{"formula": "Sc-doped polar orthorhombic ZrO2 (Pca2₁) with Sc on 6.25% of cation sites and charge-compensating vacancies on 1.56% of O sites", "case": "(001)-oriented film, ε = -3% (biaxial), one Zr30Sc2O63 special quasirandom structure, monodomain, x1 along the long cell axis, x3 along P referenced to fluorite", "xc": "r2SCAN+rVV10", "remark": "functionals disagree widely", "clamped-ion piezoelectric constant e33 [C/m²]": 0.68, "internal-strain part of the piezoelectric constant e33 [C/m²]": -1.04}
{"formula": "Nb-doped β-Ga2O3 (C2/m, 8.33% of Ga sites substituted, 3.2×10²¹ cm⁻³)", "case": "periodic neutral impurity centers of C_1h symmetry, 6 O in the first coordination shell, pristine r2SCAN lattice vectors, non-SOC calculation", "xc": "LAK on r2SCAN geometries", "remark": "not checked against measurements; one dopant per cell can't show mixed charge states; dopant states pin the Fermi level, so the carrier count is an estimate", "number of free electrons per dopant": 0.09}
{"formula": "clean molybdenum (110) surface", "case": "reaction Mo(NMe2)4 → Mo(NMe2)3* + NMe2* (Mo(NMe2)4 = tetrakis(dimethylamido)molybdenum) at a full inhibitor layer of acetylacetone (enol) (bound by Hacac → C5H7O2* + ½ H2; 3.3 per nm²), at a gas pressure of 10 Pa, in a 1.54 nm² simulation cell", "xc": "transition-state theory on optB88-vdW//r2SCAN+rVV10", "remark": "not checked against measurements; from a constrained structure, not a true saddle; the inhibitors move aside, over an unknown barrier; with estimated vibrations", "log10 of the rate constant of the reaction from the adsorbed state in s⁻¹ (250 °C)": -39.2}
{"formula": "amorphous indium gallium zinc oxide with an atomic ratio of In:Ga:Zn = 3:1:2", "case": "O atom (bonded to 1 In, 1 Ga and 2 Zn; 2.99 Å from the defect) at an O vacancy (charge 0; the missing O was bonded to 2 In and 2 Zn; nearest metals Zn at 1.7 Å, In at 2.0 Å, Zn at 2.3 Å, In at 2.5 Å and In at 3.2 Å)", "xc": "r2SCAN meta-GGA", "remark": "such values missed their lab check; a learned potential made the glass; it may ionize in a larger cell", "quadrupole coupling C_Q of ¹⁷O [MHz]": -3.08, "field-gradient asymmetry η": 0.76}
{"formula": "bare (0001) β-Si3N4", "case": "O atom (in C2H3O; bonded to C, and to Si of the surface) of reacted acetic acid (split into C2H3O (on N and Si) and OH (on Si)), areal coverage of 0.67 per square nanometer", "xc": "r2SCAN on r2SCAN+rVV10 geometries", "remark": "the surface is metastable, as it has a lower form; other products may be lower; less sure, as electrons probably drifted into a level that the hole pulls down", "Bader charge of O (with the core hole, counting its charge) [e]": -0.80, "adsorbate's gain of Bader electrons with the core hole (which overstates the charge transfer)": 0.44}
{"formula": "pristine TiN(100)", "case": "RuO4 adsorbed on a full inhibitor layer of butanethiol (bound by BuSH → C4H9S* + ½ H2; 5.6 per nm²), at a gas pressure of 10 Pa, in a 1.78 nm² simulation cell", "xc": "transition-state theory on rev-vdW-DF2//r2SCAN+rVV10", "remark": "not checked against measurements; the reference layer relaxed to a lower form; with estimated vibrations", "log10 of the equilibrium fractional coverage by the intact molecule, ignoring reactions (250 °C)": -7.7}
{"formula": "clean tungsten (110) surface", "case": "methanethiol adsorbed, surface cell area 1.13 nm²", "xc": "transition-state theory on optB88-vdW//r2SCAN+rVV10", "remark": "not checked against measurements", "Arrhenius activation energy of molecular desorption (250 °C) [eV]": 1.45, "log10 of the rate constant of molecular desorption in s⁻¹ (150 °C)": 0.1, "log10 of the rate constant of molecular desorption in s⁻¹ (250 °C)": 3.4, "log10 of the rate constant of molecular desorption in s⁻¹ (350 °C)": 5.6, "log10 of the rate constant of molecular desorption in s⁻¹ (450 °C)": 7.2}
{"formula": "Ti(N(CH3)2)Cl2 adsorbed on Al-terminated γ-TiAl(110)", "xc": "rev-vdW-DF2", "remark": "this method missed its lab check", "formation energy (against Ti(s), CH4(g), NH3(g), HCl(g) and H2(g)) [eV]": -3.17}